At the PBEsol on rescaled r²SCAN geometries (VASP) level, Ge on Si's site at the quadruple Shockley stacking fault (4,4) on (0001) in SiC in P63mc (4H polytype, Zhdanov numbers counted towards the Si face, charge 0, relative to its hexagonal site in the bulk) (remark: not checked against measurements) shows a relative defect energy ΔE at a hexagonal (h) site 0.9 Å from the fault mid-plane towards the anion-polar face of -0.001 eV and a relative energy of the site with local cubic stacking 1.6 Å from the fault midplane on the cation-face side of 0.030 eV.

According to HSE06 on r²SCAN geometries (VASP), interstitial H at the extrinsic stacking fault on (111) in Ge (germanium) in Fd$\bar{3}$m (charge q = +1, vs. its ground-state bulk site) (remark: not checked against measurements) has an E$_{site}$ at d = 1.7 Å from the fault center (next to 2 Ge) of -0.018 eV and an E$_{site}$ at d = 3.3 Å from the fault center (next to 2 Ge) of -0.085 eV.

At the HSE06 on r²SCAN geometries (VASP) level, Se on As's site at the intrinsic stacking fault on (111) in GaAs in F-43m (charge +1, relative to its site in the bulk on the polar fault's lower-energy side) (remark: not checked against measurements; uncertain by about 0.005 eV from the potential step across the fault) shows a relative defect energy ΔE at a hexagonal (h) site 0.4 Å from the fault mid-plane towards the anion-polar face of -0.021 eV and a relative energy of the site with local hexagonal stacking 2.9 Å from the fault midplane on the cation-face side of -0.017 eV.

According to HSE06 on r²SCAN geometries (VASP), Tl on Ga's site at the intrinsic stacking fault on (111) in GaP (gallium monophosphide) in F$\bar{4}$3m (0 charge state, referenced to the corresponding site in the bulk) (remark: not checked against measurements) has a relative energy of the site with local hexagonal stacking 0.4 Å from the fault midplane on the cation-face side of -0.037 eV and a relative defect energy ΔE at a hexagonal (h) site 2.8 Å from the fault mid-plane towards the anion-polar face of -0.029 eV.